First-principles data

β-W, +1% [110] uniaxial strain by EAM (force field) => lowest optical phonon at the zone centre (negative if imaginary) 88.67 cm⁻¹
hexagonal MoNbS2Se2 [P-6m2] by LDA => density of states within about 0.2 eV of the Fermi level 0.583 states/eV per atom